amorphous InGaZnO4 with 6.9 OH per nm², loss peak (mostly the Si-H stretch of SiH2 bonded to N and O; the lower in wavenumber of 2 such) in the infrared difference spectrum (after less before, reacting groups only, field normal to the surface, 20 cm-1 line width) of the step O-H* + O-SiH2(NHtBu)* → (O)2SiH2* + tBuNH2 (earlier: SiH2(NHtBu)2 binds at O-H and loses NHtBu as tBuNH2), 1.2 nm² cell; r²SCAN+rVV10 (remark: not checked against measurements; one small patch, and a learned potential made the glass; the product may have lower forms); decrease in IR intensity per cell (single-line equivalent, matched by peak height): 34 km/mol
α-cristobalite SiO2(101) with 4.9 single silanols per nm², loss peak (mostly the O-H stretch of weakly hydrogen-bonded OH bonded to Si; the higher in wavenumber of 2 such) in the infrared difference spectrum (after less before, reacting groups only, field normal to the surface, 20 cm-1 line width) of the step O-H* + Hf(MeCp)2Me(OMe) → O-Hf(MeCp)2(OMe)* + CH4, 1.6 nm² cell; r²SCAN+rVV10 (remark: not checked against measurements; the product may have lower forms); decrease in IR intensity per cell (single-line equivalent, matched by peak height): 8.9 km/mol